DFT results

SCAN+rVV10 gives the (110) surface of ZrRuRhGa [F-43m] (11.0 Å film) a work function of 4.28 eV. MS1 predicts that Mg₂GeSiAs₄ [I-4] (remark: doubtful) has an electron effective mass of 0.55 m0. DFT-LDA predicts that TiMoNi2Al4 [Pmm2] has an electronic DOS in a window of about ±0.4 eV centered on the Fermi energy of 0.679 states/eV per atom. HSE gives a neutral Cr vacancy in BaInCrF6 [P3m1] (54-atom cell) a largest local spin magnetic moment μ_spin of 2.881 Bohr magnetons. r2SCAN+rVV10 gives the (110) face of RuCo₄Al₅ [P4/mmm] (8.1 Å film) (remark: doubtful: it includes the strain energy of another functional's geometry) a surface energy of 2.71 J m-2. r²SCAN gives the (010) face of Ti₃Ru₃Ni₂Al₂ [Amm2] (8.3 Å film) a surface energy of 2.31 J m-2. PET-OMat-S (machine-learned potential) predicts that MnAu₆CdAg [Cm] has a formation enthalpy of -0.12 eV per atom. r²SCAN gives a neutral Cu vacancy in Ir4CuGa3 [I4/mmm] (32-atom cell, from the pure elements) a formation energy E_f of 0.82 eV. r²SCAN gives RhSnS [P-1] an a of 6.209 Å, a cell length b of 6.233 Å and a unit cell dimension c of 6.264 Å. r²SCAN gives Nb substituting for Ti in Hf2TiGeO8 [Pmmm] (1 in 4) an a of 3.085 Å, a cell length b of 6.590 Å, a unit cell dimension c of 6.692 Å, a doped-site bond distance d_avg, averaged over the 6 nearest neighbours of 1.987 Å and a change in average atomic volume of 1.062 %. r²SCAN gives the (110) face of Na₅BrI₄ [I4/mmm] (12.7 Å film) an ionization potential (IP) of 6.30 eV. DFT-LDA predicts that Cd₅Hg₃O₈ [P1] (remark: doubtful) has a hole effective mass (harmonic mean over directions) of 1.012 m0.